Simulation summary

diamond cubic silicon [Fd$\bar{3}$m, cubic], interstitial hydrogen atom complexed with substitutional germanium, charge 0, spin 1/2, about C3v symmetry, nucleus: Si with 4 Si at 2.36 Å, 4.46 Å from the atom with the most spin, mean of 3 alike by PBEsol on HSE06 geometries (remark: this charge is never the stable one; probably depends on the cell's size; the isotropic part lacks core polarization) -> isotropic ²⁹Si hyperfine parameter A$_{iso}$ -11.4 MHz, b(²⁹Si) (A∥ = a + 2b) -0.23 MHz